| Compound | Space group | System | Functional | Remark | Result |
|---|---|---|---|---|---|
| CsBr2 | C2/m, monoclinic | - | DFT-HSE06 | - | formation energy from the elements -1.38 eV atom⁻¹ |
| mercuric fluorosilicate | R-3, rhombohedral | - | DFT-r2SCAN | - | mean atomic volume 12.4 Å³ per atom |
| MoMn4 | I4/m, tetragonal | - | DFT-r2SCAN | doubtful | magnetic moment 2.49 Bohr magnetons per atom |
| ordered Cd0.5Mg0.5Te | P4/mmm, tetragonal | - | WC | - | lowest ω_opt(Γ) (< 0 if imaginary) 28.52 cm^-1 |
| Ba2Mg2As2O | P63/mmc, hexagonal | - | DFT-PBEsol | - | elastic stiffness c13 27.62 GPa; elastic stiffness c33 81.87 GPa; elastic stiffness c44 40.29 GPa; ν (Hill average) 0.252; speed of sound (longitudinal, polycrystalline) 4.450 km s⁻¹; shear sound speed (polycrystalline) 2.564 km s⁻¹ |
| VFeSb | F-43m | +0.5% uniaxial strain along [001] | PBEsol0 | - | calculated minimum vertical band gap 2.777 eV |
| Al2BNP2 | Cm, monoclinic | - | RPA@r²SCAN | - | formation energy from the elements -0.70 eV atom⁻¹ |
| Ta3MoV2C6 | P4mm, tetragonal | - | DFT-HSE06 | - | formation energy from the elements -0.48 eV atom⁻¹ |
| BaPtInSn2 | Imm2, orthorhombic | -0.8% biaxial strain in the (001) plane | PET-OMAD-S (machine-learned potential) | - | total energy per atom referenced to zero strain 0.761 meV/atom; average in-plane stress (tensile positive) -0.572 GPa |
| CsCo2P2 | I4/mmm | +1.6% uniaxial strain along [001] | PET-OMat-S (machine-learned potential) | - | total energy per atom referenced to zero strain 0.820 meV/atom; uniaxial stress (tension positive) 0.795 GPa |
| HfTiMoPt | P4mm, tetragonal | - | DFT-HSE06 | without LO-TO splitting | highest-frequency Γ mode without LO–TO splitting 281 cm^-1 |
| Li2TlPO4 | I-42m, tetragonal | -1.5% uniaxial strain along [100] | DFT-r2SCAN | - | calculated minimum vertical band gap 3.816 eV |